Calculated properties

Crystal; Space group; Functional; Volume deformation potential a_V of the smallest direct HSE06 gap [eV]
CsAgF2; P4/nmm; HSE06 under pressure (with r²SCAN+rVV10's cells and pressures); -2.39
InN3; R-3m; HSE06 under pressure (with r²SCAN's cells and pressures); 5.80